| formula | system | theory | remark | in-plane surface stress τ in the direction of the 5.04 Å cell vector (positive in tension) [N/m] | surface stress τ transverse to the 5.04 Å unit-cell edge (τ > 0 tensile) [N/m] | shear surface stress abs(f_12) (axis 1 along the 5.04 Å lattice vector) [N/m] |
|---|---|---|---|---|---|---|
| a free-standing (110) film of 8 cation layers cut from polar orthorhombic (Pca21) HfO2 | polar axis c, with 1 HF taken up on each face per 36 Å² cell | r2SCAN+rVV10 | not checked against measurements | -1.93 | 0.78 | 0.01 |